Simulation summary

one additional C atom incorporated in an amorphous Ta4N matrix, average over simulation cells, zero-point energy not included | r²SCAN (remark: not checked against measurements; a cell of the glass isn't fully settled; the settled glass's own saddles weren't calculated, which makes the barrier unsure; a most stable site has a host atom moved to another place, and a lower one may have been missed; the glass itself settled at a site, which makes this unsure; for H in metallic glasses such barriers are mostly above the measured ones; a learned potential made the glass) | activation energy for diffusion 2.51 eV
3C-SiC (F-43m), Cu on Si's site, net spin 2 μB at charge -1 and 1 μB at charge -2 | HISS + one-dimensional multiphonon theory with HSE06 coupling (remark: the spin is unsure; from an extrapolated curve; such values missed their lab check badly, and real capture can be far faster) | electron capture cross-section σ_n at 300 K via direct multiphonon emission, defect charge q = -1 before capture 6.6e-17 cm²
the reaction SiH2Cl2* → SiH2Cl* + Cl* on Si-terminated PtSi(011) (axes b < a < c) precovered with 17.7 Pt per nm², 1.58 nm² cell | r²SCAN+rVV10//rev-vdW-DF2 (remark: the same calculation in rev-vdW-DF2 missed its lab check on clean surfaces' barriers; the path may rise further; only an estimate, as no saddle converged; further bonds break past the saddle) | transition-state energy relative to the gas-phase reactant -0.67 eV
a P vacancy near the interface of pseudomorphic In0.5Ga0.5P on GaAs(001), 0.7 Å into the In0.5Ga0.5P from interface 1, at a site bonded to 3 Ga + 1 In, Fermi level at the VBM of GaAs, against black P | r²SCAN (remark: one site in one model; includes a wider rearrangement of the stack; not converged with the cell's size; not checked against measurements) | formation energy, charge state -3 5.53 eV
Mo(110)-(2×1) with 0.5 ML of O in threefold hollow sites, C atom (bonded to 3 H and C; one of 4 alike) of intact adsorbed Si(OEt)4, adsorbed at an areal density of 0.89/nm² | r²SCAN on r²SCAN+rVV10 geometries (remark: at best metastable, as a reacted form is lower; the hole is probably overscreened in this small cell) | q_Bader(C) with the core hole (hole charge included) -1.13 e | Bader electrons gained by the adsorbate upon core-hole creation (overestimates the charge transfer) 0.24
the gas-phase dissociation VCpF → VCp + F | r²SCAN-D4//ωB97X-D3(BJ) (remark: not checked against measurements) | dissociation energy at 0 K 6.69 eV
Ni substituting for Al at the Σ3 (111)[1-10] symmetric tilt grain boundary in CsCl-type RuAl, 1.62 solute atoms per nm² | GGA-PBEsol | Ni dopant magnetic moment 0.00 μ_B
(111)-oriented polar orthorhombic ZrO2 (space group Pca2_1) between short-circuited (0001)-oriented ruthenium electrodes, 6 cation planes thick, hcp Ru strained to fit the film, abrupt single-domain model, polarization counted from cubic fluorite, with 1/2 O added for each outermost cation at its top interface, polarized away from the top interface | PBEsol on r²SCAN+rVV10 geometries (remark: not checked against measurements; includes any change in the interface's reconstruction) | uncorrected ΔE_ox (stoichiometric → oxidised interface, vs. O2 at 0 K) -2.31 eV per O added